DFT results

[optB88-vdW//rev-vdW-DF2] BH2OC(CF3)(CHC(CF3)(O))* → BHOC(CF3)(CHC(CF3)(O))* + H* on Ir(211) (remark: the same calculation in rev-vdW-DF2 missed its lab check; a bond is so stretched that an adsorbate may be little more than its pieces; the barrier may be far too high, as the path may not begin at the reactant's lowest pose): E_a from the adsorbed reactant = 0.42 eV
[RPBE//rev-vdW-DF2] CH3CH(CH2)CH3 loss from surface-bound Al(CH3CH(CH2)CH3), with both fragments remaining adsorbed, on Al/Ir-terminated IrAl(110) (remark: a much lower path may exist): E_a from the adsorbed reactant = 2.05 eV
[rev-vdW-DF2] CH3CHCH* -> CH2CHCH* + H* on δ-Ni2Si(100) with Ni termination, in the b < a < c setting (remark: this method missed its lab check): E_a from the adsorbed reactant = 0.81 eV
[rev-vdW-DF2] reaction Al(Me-amd)Cl* → Al(Me-amd)* + Cl* on Al-terminated RuAl(100), Me-amd: N,N'-dimethylacetamidinate (remark: this method missed its lab check): E_a from the adsorbed reactant = 0.44 eV
[rev-vdW-DF2] the reaction Ta(HF)NF3* → TaNF3* + HF* on N-terminated ε-TaN(10-11) (remark: this method missed its lab check; freeing the products takes more than this barrier; only an estimate, as no saddle converged; a reactant or product has no intact minimum; further bonds break past the saddle): E_a from the adsorbed reactant = 0.01 eV
[r²SCAN+rVV10//rev-vdW-DF2] cleavage of bromine from surface-bound Al(C2H5)Br2, with Al(C2H5)Br and Br both staying adsorbed, on Al3Ti(110) terminated by aluminum (remark: the same calculation in rev-vdW-DF2 missed its lab check; the top lies below the separated reactants or products): E_a from the adsorbed reactant = 0.12 eV, apparent activation energy relative to the gas-phase reactant = -1.90 eV
[optB88-vdW//rev-vdW-DF2] *SiCl4 → *SiCl3 + *Cl on t-MoSi2(112) (tetragonal phase, Si-terminated) (remark: the same calculation in rev-vdW-DF2 missed its lab check): E_a from the adsorbed reactant = 0.87 eV, apparent activation energy relative to the gas-phase reactant = 0.36 eV
[optB88-vdW//rev-vdW-DF2] reaction Ti(N(CH3)2)2Cl2* → Ti(N(CH3)2)2Cl* + Cl* on N/Ti-terminated TiN(100) (remark: the same calculation in rev-vdW-DF2 missed its lab check): E_a from the adsorbed reactant = 1.12 eV, apparent activation energy relative to the gas-phase reactant = -2.51 eV